Simulation summary

Q: What does HSE06@PBE give for NbTaK2O6 in #99 (+1% biaxial strain parallel to (001))?
A: The theoretical band gap is 3.41 eV.
When unstrained KTa0.5Nb0.5O3 (alloy) is measured, the band gap is 3.6 eV.

Q: What does PBE0@PBE give for thortveitite-type magnesium diarsenate in #12 (+2% biaxial strain parallel to (001), zero out-of-plane strain)?
A: The theoretical band gap is 5.48 eV.

Task: estimate the GGA-PBE result for NbCu3Se3S in #160 (-1% biaxial strain parallel to (11-20)).
Answer: theoretical band gap 1.37 eV

Task: estimate the optB88-vdW result for Nb3TaAs2P2 in #25 (uniaxial strain ε = +1.2% along [001]).
Answer: theoretical band gap 0.00 eV